According to PBEsol+DMFT, Mn_Cu in fcc Cu (x_Mn = 6.25%) has a largest paramagnetic-state d-shell local moment at long times of 3.540 μB and a highest instantaneous on-site magnetic moment of the d electrons of 3.666 μB.
According to PBEsol+DMFT, TiFeIrGa (space group F-43m) has a largest paramagnetic-state d-shell local moment at long times of 0.112 μB, a highest instantaneous on-site magnetic moment of the d electrons of 1.685 μB and an effective mass enhancement of 1.378.
According to PBEsol+DMFT, CoPt₄Ni₄ (space group I4/mmm) has a largest paramagnetic-state d-shell local moment at long times of 1.352 μB and a highest instantaneous on-site magnetic moment of the d electrons of 1.809 μB.
At the PBEsol+DMFT level, Co₂PdNi₅ (space group Pbam) shows a largest paramagnetic-state d-shell local moment at long times of 1.509 μB and a highest instantaneous on-site magnetic moment of the d electrons of 1.836 μB.
At the PBEsol+DMFT level, neutral Va_La in LaNi₄Cu (space group P-6m2) (36 atoms per supercell) shows a largest paramagnetic-state d-shell local moment at long times of 0.339 μB and a highest instantaneous on-site magnetic moment of the d electrons of 1.026 μB.
At the PBEsol+DMFT level, Mo₃Ru (space group Pm-3n) shows a largest paramagnetic-state d-shell local moment at long times of 0.155 μB and a highest instantaneous on-site magnetic moment of the d electrons of 1.770 μB.
According to PBEsol+DMFT, Mn₃Ir (space group Fm-3m) has a largest paramagnetic-state d-shell local moment at long times of 3.732 μB and a highest instantaneous on-site magnetic moment of the d electrons of 3.869 μB.
At the PBEsol+DMFT level, SrNi2Si2N (space group I4/mmm) shows a largest paramagnetic-state d-shell local moment at long times of 0.057 μB and a highest instantaneous on-site magnetic moment of the d electrons of 0.974 μB.
At the PBEsol+DMFT level, Ba₂NiF₆ (space group P-3m1) shows a largest paramagnetic-state d-shell local moment at long times of 1.929 μB and a highest instantaneous on-site magnetic moment of the d electrons of 1.947 μB.
According to PBEsol+DMFT, a (1 1 0)-oriented inverse Heusler Fe₂CoAl surface (thickness t = 8.0 Å) has a largest paramagnetic-state d-shell local moment at long times of 2.354 μB and a highest instantaneous on-site magnetic moment of the d electrons of 2.641 μB.
At the PBEsol+DMFT level, neutral Sn_Nb in LiNbFeSn (space group F-43m) (32 atoms per supercell) shows a largest paramagnetic-state d-shell local moment at long times of 0.274 μB and a highest instantaneous on-site magnetic moment of the d electrons of 1.759 μB.
According to PBEsol+DMFT, neutral Hᵢ in BaMn₂As₂O (space group P4/mmm) (24 atoms per supercell) has a largest paramagnetic-state d-shell local moment at long times of 3.705 μB and a highest instantaneous on-site magnetic moment of the d electrons of 3.860 μB.